Computed values

| formula | symmetry | case | functional | remark | result |
|---|---|---|---|---|---|
| Cd3HgSn4S4 | Cm, #8 | uniaxial [001] strain of -1% | GGA-PBEsol | - | min. optical phonon freq. at Γ (imag. as negative) 26.78 cm-1 |
| BaMgSe2 | P63/mmc | - | GGA-PBEsol | - | min. optical phonon freq. at Γ (imag. as negative) 48.52 cm-1; mean clamped-ion dielectric constant 6.539; zero-frequency electronic refractive index (directional average) 2.557 |
| Rb2ZrCl4Br2 | I4/m, #87 | - | HSE | - | min. optical phonon freq. at Γ (imag. as negative) 29.17 cm-1 |
| Li7O2Cl3 | I4/mmm, #139 | in the Li7O2Br3 lattice | GGA-PBEsol | - | min. optical phonon freq. at Γ (imag. as negative) 66.80 cm-1; mean clamped-ion dielectric constant 3.046; zero-frequency electronic refractive index (directional average) 1.745; birefringence (ne − no) -0.003 |
| CaRhAl5 | P4/mmm | - | HSE | - | min. optical phonon freq. at Γ (imag. as negative) 145.8 cm-1 |
| HfThF8 | I-4m2, #119 | - | PET-MAD-S 1.6 (machine-learned potential) | - | min. optical phonon freq. at Γ (imag. as negative) 56.03 cm-1 |
| YZnAsO | R-3m, #166 | - | MACE-MPA-0 (machine-learned potential) | - | min. optical phonon freq. at Γ (imag. as negative) 72.80 cm-1 |
| Ag2HgSnS4 | I-42m, #121 | - | r²SCAN | - | min. optical phonon freq. at Γ (imag. as negative) 23.36 cm-1 |
| InGa7Se6S2 | P3m1, #156 | uniaxial [11-20] strain of +2% | r2SCAN+D3(BJ) | - | min. optical phonon freq. at Γ (imag. as negative) 11.66 cm-1 |
| Ti4NbWAl6 | C2/m, #12 | - | GGA-PBEsol | - | min. optical phonon freq. at Γ (imag. as negative) 80.00 cm-1 |
| TaNbMn | Imma, #74 | - | HSE | doubtful | min. optical phonon freq. at Γ (imag. as negative) 116.2 cm-1 |
| Ni4NbWAl6 | C2/m, #12 | - | r²SCAN | - | min. optical phonon freq. at Γ (imag. as negative) 61.72 cm-1 |
| BaCrNiAs2 | I-4m2, #119 | - | r²SCAN | doubtful | min. optical phonon freq. at Γ (imag. as negative) 83.35 cm-1 |
| K2LaYO4 | P2/m, #10 | - | vdW-DF3-opt2 | - | min. optical phonon freq. at Γ (imag. as negative) 88.27 cm-1 |
| MgScZnGa | Pmmm, #47 | - | HSE | - | min. optical phonon freq. at Γ (imag. as negative) 85.30 cm-1 |
| Mg2Sc2MoWO8 | C2/m | - | HISS | not the ground state | min. optical phonon freq. at Γ (imag. as negative) -143.2 cm-1 |
| Hg2STe | I-42d | - | PET-OMAD-S (machine-learned potential) | - | min. optical phonon freq. at Γ (imag. as negative) 17.54 cm-1 |
| Mn2SnO4 | Cmmm, #65 | - | r²SCAN | - | min. optical phonon freq. at Γ (imag. as negative) 23.27 cm-1 |
| L10 MnAl | - | - | rev-vdW-DF2 | - | min. optical phonon freq. at Γ (imag. as negative) 287.3 cm-1 |
| BaSr2CaO4 | Cmmm | -2.4% biaxial strain in the (001) plane | GGA-PBEsol | - | min. optical phonon freq. at Γ (imag. as negative) 84.60 cm-1; mean clamped-ion dielectric constant 4.069; zero-frequency electronic refractive index (directional average) 2.017 |
| V2Al | Cmcm | - | GGA-PBEsol | - | min. optical phonon freq. at Γ (imag. as negative) 159.6 cm-1; EPC constant λ 0.424; electronic MFP λe (T = 300 K) 2.697 nm |
| GePb2Te3 | P-3m1 | - | PET-OMAD-S (machine-learned potential) | - | min. optical phonon freq. at Γ (imag. as negative) 28.84 cm-1 |
| BaMg2O3 | Immm, #71 | at p = 4 GPa | r²SCAN | - | min. optical phonon freq. at Γ (imag. as negative) 122.7 cm-1; average lattice thermal conductivity at 300 K 12.70 W/mK; average κL at 300 K (isotopically pure) 12.99 W/mK |
| Mo2RhCo | Pmmm, #47 | +3.6% [001] uniaxial strain, lateral dimensions fixed | HSE | - | min. optical phonon freq. at Γ (imag. as negative) 133.0 cm-1 |